First-principles data

Calculations on tetragonal ordered Hf0.5Zr0.5O2 (space group I41/a, No. 88) with DFT (PBE) yield an E_mix (ref. HfO2 and ZrO2, both P42/nmc) of 0.650 meV/atom.